Computed values

| Crystal | Symmetry | Method | Result |
|---|---|---|---|
| YCuSnS3 | Pnma, #62 | r²SCAN | average QTAIM charge of Y 2.02 e; average QTAIM charge of Cu 0.49 e; average QTAIM charge of Sn 1.10 e; average QTAIM charge of S -1.20 e |
| Pt6AgB3 | Cm, #8 | r²SCAN | average QTAIM charge of Pt -0.33 e; average QTAIM charge of Ag 0.38 e; average QTAIM charge of B 0.53 e |
| scheelite GdTaO4 | - | r²SCAN | average QTAIM charge of Gd 2.25 e; average QTAIM charge of Ta 2.91 e; average QTAIM charge of O -1.29 e |
| La5Co3 | P-1, #2 | r²SCAN | average QTAIM charge of La 0.85 e; average QTAIM charge of Co -1.42 e |
| Na3NpV2Se6 | C2/m, #12 | r²SCAN | average QTAIM charge of Na 0.86 e; average QTAIM charge of Np 1.86 e; average QTAIM charge of V 1.37 e; average QTAIM charge of Se -1.19 e |
| Mg2Pt2Ge | C2/c, #15 | r²SCAN | average QTAIM charge of Mg 1.62 e; average QTAIM charge of Pt -1.62 e; average QTAIM charge of Ge -0.01 e |
| AsTeSe2 | P1, #1 | r2SCAN+rVV10 | average QTAIM charge of As 0.54 e; average QTAIM charge of Te 0.20 e; average QTAIM charge of Se -0.37 e |
| Ba2Zn3Sn4Ge | P-4m2 | r²SCAN | average QTAIM charge of Ba 1.28 e; average QTAIM charge of Zn -0.11 e; average QTAIM charge of Sn -0.43 e; average QTAIM charge of Ge -0.48 e |
| LiAgPdBr6 | P-31c, #163 | r2SCAN+rVV10 | average QTAIM charge of Li 0.90 e; average QTAIM charge of Ag 0.61 e; average QTAIM charge of Pd 0.70 e; average QTAIM charge of Br -0.37 e |
| RbYGeS4 | P2_1/m, #11 | r2SCAN+rVV10 | average QTAIM charge of Rb 0.85 e; average QTAIM charge of Y 2.06 e; average QTAIM charge of Ge 1.41 e; average QTAIM charge of S -1.08 e |
| BaSn3S4 | Cmcm | r2SCAN+rVV10 | average QTAIM charge of Ba 1.50 e; average QTAIM charge of Sn 1.00 e; average QTAIM charge of S -1.12 e |
| C13H11Cl2NO4 | P-1 | r2SCAN+rVV10 | average QTAIM charge of C 0.36 e; average QTAIM charge of H 0.18 e; average QTAIM charge of O -1.20 e; average QTAIM charge of N -1.37 e; average QTAIM charge of Cl -0.24 e |
| C20H14ClNO3 | P-1 | r2SCAN+rVV10 | average QTAIM charge of C 0.16 e; average QTAIM charge of H 0.14 e; average QTAIM charge of O -1.20 e; average QTAIM charge of N -1.33 e; average QTAIM charge of Cl -0.26 e |
| Ca2AuP | P2_1/m, #11 | r²SCAN | average QTAIM charge of Ca 1.43 e; average QTAIM charge of Au -1.19 e; average QTAIM charge of P -1.67 e |
| Sr8Ag2P | C2/m, #12 | r2SCAN+rVV10 | average QTAIM charge of Sr 0.75 e; average QTAIM charge of Ag -1.73 e; average QTAIM charge of P -2.16 e |
| Ba3PdP | P21/c | r2SCAN+rVV10 | average QTAIM charge of Ba 1.12 e; average QTAIM charge of Pd -1.46 e; average QTAIM charge of P -1.90 e |
| Cu8Ag | Immm, #71 | r²SCAN | average QTAIM charge of Cu 0.01 e; average QTAIM charge of Ag -0.12 e |
| K5Te3 | I4/m | r2SCAN+rVV10 | average QTAIM charge of K 0.77 e; average QTAIM charge of Te -1.28 e |
| TiAlB4 | Immm, #71 | r²SCAN | average QTAIM charge of Ti 1.51 e; average QTAIM charge of Al 2.35 e; average QTAIM charge of B -0.96 e |
| C16H22N10O10 | P-1 | r2SCAN+rVV10 | average QTAIM charge of C 0.28 e; average QTAIM charge of H 0.11 e; average QTAIM charge of O -0.53 e; average QTAIM charge of N -0.15 e |
| FePd12Cu3 | P4/mmm | r²SCAN | average QTAIM charge of Fe 0.87 e; average QTAIM charge of Pd -0.15 e; average QTAIM charge of Cu 0.31 e |
| Dy2Cu12Ga5 | R-3m, #166 | r²SCAN | average QTAIM charge of Dy 1.64 e; average QTAIM charge of Cu -0.27 e; average QTAIM charge of Ga -0.01 e |
| Nb6RhAl | Pm-3, #200 | r²SCAN | average QTAIM charge of Nb 0.33 e; average QTAIM charge of Rh -1.76 e; average QTAIM charge of Al -0.21 e |
| Rb2SrP2O7 | C2/c | r²SCAN | average QTAIM charge of Rb 0.88 e; average QTAIM charge of Sr 1.70 e; average QTAIM charge of P 3.85 e; average QTAIM charge of O -1.59 e |
| Zr4In2BN | P-3m1 | r²SCAN | average QTAIM charge of Zr 1.50 e; average QTAIM charge of In -0.94 e; average QTAIM charge of B -2.12 e; average QTAIM charge of N -2.01 e |
| Y8Si5As | I-4, #82 | r²SCAN | average QTAIM charge of Y 1.60 e; average QTAIM charge of Si -2.17 e; average QTAIM charge of As -1.94 e |
| LuYV2O8 | I-4m2, #119 | r²SCAN | average QTAIM charge of Lu 2.30 e; average QTAIM charge of Y 2.31 e; average QTAIM charge of V 2.27 e; average QTAIM charge of O -1.14 e |
| PbMnI4 | C2/m, #12 | r2SCAN+U+rVV10 | average QTAIM charge of Pb 0.98 e; average QTAIM charge of Mn 1.22 e; average QTAIM charge of I -0.55 e |
| Er4OsBr4 | C2/c, #15 | r2SCAN+rVV10 | average QTAIM charge of Er 1.55 e; average QTAIM charge of Os -3.02 e; average QTAIM charge of Br -0.79 e |
| Ba2UCd2As4 | C2/m, #12 | r2SCAN+rVV10 | average QTAIM charge of Ba 1.34 e; average QTAIM charge of U 1.71 e; average QTAIM charge of Cd 0.36 e; average QTAIM charge of As -1.28 e |
| V2W6Mo | P-3m1 | r²SCAN | average QTAIM charge of V 0.78 e; average QTAIM charge of W -0.28 e; average QTAIM charge of Mo 0.14 e |
| PtAu3Bi6 | P2_1/c, #14 | r2SCAN+rVV10 | average QTAIM charge of Pt -0.91 e; average QTAIM charge of Au -0.56 e; average QTAIM charge of Bi 0.43 e |